Calculated properties

Task: estimate the r2SCAN+rVV10 result for the Sn_n cluster (n = 3) adsorbed on a 1T-phase HfS<sub>2</sub> monolayer (most favorable lying-down configuration).
Answer: shortest Sn-Sn distance within the cluster 2.97 Å, shortest distance to a surface S atom 2.57 Å, net Bader charge on the cluster 1.41 e, net Hirshfeld spin moment on the cluster 0.0 μB and adhesion energy against the free cluster frozen in this shape (positive if bound) 2.43 eV

Task: estimate the r2SCAN+rVV10 result for Sn_3 cluster supported on a WS<sub>2</sub> monolayer (most favorable lying-down configuration).
Answer: shortest Sn-Sn distance within the cluster 3.01 Å, shortest distance to a surface S atom 2.61 Å, net Bader charge on the cluster 0.50 e, net Hirshfeld spin moment on the cluster 0.0 μB and adhesion energy against the free cluster frozen in this shape (positive if bound) 1.16 eV

Q: What does r2SCAN+rVV10 give for a 5-atom Sn cluster on β-Si3N4(10-10) with 4.5 NH2 and 4.5 NH per nm² (lowest flat-lying form)?
A: The shortest Sn-Sn distance within the cluster is 2.78 Å, the shortest distance to a surface N atom is 2.41 Å, the net Bader charge on the cluster is -0.02 e, the net Hirshfeld spin moment on the cluster is 0.1 μB and the adhesion energy against the free cluster frozen in this shape (positive if bound) is 1.55 eV.

Q: What does r2SCAN+rVV10 give for a 3-atom Sn cluster on Pt(111) (lowest heaped or upright form) (remark: the program warned about an electronic state)?
A: The shortest Sn-Sn distance within the cluster is 2.89 Å, the shortest distance to a surface Pt atom is 2.59 Å, the net Bader charge on the cluster is 1.52 e, the net Hirshfeld spin moment on the cluster is 0.8 μB and the adhesion energy against the free cluster frozen in this shape (positive if bound) is 7.65 eV.